Calculated properties

When CaZnSiO₄ (Cmcm) is calculated with r2SCAN meta-GGA, the hole mass (along a) is 2.2 m_e, the hole mass (along c) is 3.1 m_e and the hole mass (along b) is 42 m_e.
When CrFe₂Pt (I4/mmm) is calculated with r2SCAN meta-GGA, the interband ε2 (3 eV) is 25 and the interband ε2 (5 eV) is 7.3.
We ran r2SCAN meta-GGA on NaNb6O15F (Amm2) and found that its mean electron effective mass is 1.00 electron masses.
When ScTiRh₂ (P4/mmm) is calculated with r2SCAN meta-GGA, the mean Bader basin volume (Sc) is 9.6 Å³, the mean Bader basin volume (Ti) is 10.1 Å³ and the mean Bader basin volume (Rh) is 21.4 Å³.
We ran r2SCAN meta-GGA on Sr2IrCu3Sn4 (P-4m2) and found that its colour CIELAB (L*) is 77, its colour CIELAB (a*) is 7, its colour CIELAB (b*) is 9 and its colour CIELAB (C*) is 11.
We ran r2SCAN meta-GGA on HfTaNb₂ (P4/mmm) and found that its quadrupole coupling size (Ta) is 641 MHz, its highest NQR line (Ta) is 137 MHz, its field gradient Vzz (Nb) is 0.58 ×10²¹ V/m², its field gradient's asymmetry (Nb) is 0.00, its quadrupole coupling size (Nb) is 4.49 MHz and its highest NQR line (Nb) is 0.748 MHz.
When Mo5NiIr4 (P4/mmm) is calculated with r2SCAN meta-GGA, the mean interband ε2 from 800 to 2500 nm is 49.
When Sr₂IrBiN (P4/mmm) is calculated with r2SCAN+rVV10, the shear modulus is 28.8 GPa, the Young's modulus is 75.8 GPa, the Poisson ratio is 0.32, the density is 8.00 g/cm³, the hydrostatic bulk modulus is 55.3 GPa and the universal anisotropy index is 6.0.